orthorhombic LiNdMg4Pt3 (Amm2) / DFT-PBEsol / mass density: 8.17 g cm⁻³ / density of states at the Fermi level: 0.41 per eV per atom